First-principles data

crystal, space group, case, functional, remark, static dielectric constant
B6 P1 Sb5, P31m, applied [112̄0]–[0001] shear of +3%, DFT (r2SCAN), doubtful, 11.1
Al3 As1 P2, P3m1, -, DFT-PBEsol, -, 10.9
In1 Nb2 O8 Y1, P2, -, DFT-PBEsol, -, 25.3
Ga2 Ge1 N4 Zn1, I4̄2m, -, DFT-PBEsol, -, 10.6
Al3 As3 In2 P2, Imm2, pressure: 8 GPa, DFT-PBEsol, doubtful, 11.8
Ca1 S6 Sr1, P4̄, -, DFT (r2SCAN), -, 16.4
Hf1 Mg1 O6 Sc1 Y1, R3, -, DFT-PBEsol, -, 16.8
Br4 Cl1 Fr2 Na3, C2/m, -, DFT-PBEsol, -, 6.4
M'-YTaO₄, -, "biaxial ε_∥ = -1%, (010) plane", DFT-PBEsol, -, 15.9
Ag1 Al1 Se2, P3m1, -, DFT-PBEsol, doubtful, 20.7
Ca4PbTe5, I4/mmm, at 0.5 GPa, DFT-PBEsol, doubtful, 22.9
Li1 Na3 O4 Sr2, Cm, -, DFT-PBEsol, -, 12.6